Crystal	Space group	System	Theory	Result
MoSi	P213, cubic	in the unit cell of VSi	DFT-LDA	average DOS within approximately ±0.2 eV of the Fermi level 0.599 states/eV per atom
LuNi	Pm-3m, cubic	in the unit cell of ScNi	DFT-LDA	average DOS within approximately ±0.2 eV of the Fermi level 0.553 states/eV per atom; average vF 6.961 10⁵ m/s; maximum local spin moment 0.000 μB